Calculated properties

We ran r²SCAN on the (0 1 0) facet of CsCuS3Zr (space group Cmcm) and found that its IP is 1.7 eV. We ran r²SCAN on the (2 0 1) facet of AlBaLaO6Ti (space group P4mm) and found that its specific surface energy is 1.4 J/m2. When the (11-20) facet of Cu2MnN2 (space group R-3m) is calculated with r²SCAN, the E_vac − E_F is 6.0 eV. When AgBi4O10Re (space group P-1) is calculated with HSE06, the calculated minimum direct energy gap is 2.42 eV, the calculated E_gap with SO coupling is 2.07 eV and the D_calc is 9.14 g/cm3. When Cs2Cu2HgS2Se (space group Pmma) is calculated with r2SCAN+rVV10, the D_calc is 4.37 g/cm3 and the E_coh per atom is 3.06 eV/atom. We ran r²SCAN on the (0001) facet of N6TaW3 (space group P6_3/mcm) and found that its specific surface energy is 2.5 J/m2. We ran r²SCAN on CdIr2Se4 (space group Fd-3m) and found that its net spin moment is 0.0 μ_B/atom. When Al12Au7NbPd17Zn11 (space group P3m1) is calculated with r²SCAN, the formation energy is -0.6 eV/atom.